| crystal | symmetry | system | method | static relative permittivity |
|---|---|---|---|---|
| monoclinic La4S2TeSeH4 | C2/m | biaxial ε∥ = -1.5%, (010) plane | GGA-PBEsol | 15 |